Simulation summary

We ran DFT-HSE06 on a thin film exposing the (001) face of niobium (Nb) (about 14 Å thick) and found that its work function is 4.68 eV.
We ran DFT-PBEsol on NbW in Amm2 (remark: doubtful) and found that its density of states within about 0.2 eV of the Fermi level is 0.677 states/eV per atom.